{"compound": "C", "space_group": "Fd-3m", "system": "Cd on C's site, charge 0, spin 1, about C3v symmetry", "method": "r²SCAN on HSE06 geometries", "remark": "such values missed their lab check; not corrected for spin contamination", "zero-field splitting D (spin-spin part only) [MHz]": 2274, "size of the zero-field splitting E (spin-spin part only) [MHz]": 0.00}
{"compound": "4H-SiC", "system": "Si vacancy defect next to a S atom occupying a C lattice site (VSi–SC), 4H, 0 charge state, spin-1, hexagonal C and hexagonal Si sites, approximate Cs symmetry", "method": "PBEsol on HSE06 geometries", "remark": "such values missed their lab check; not corrected for spin contamination; values under 150 MHz may be the supercell's", "zero-field splitting D (spin-spin part only) [MHz]": 1712, "size of the zero-field splitting E (spin-spin part only) [MHz]": 107}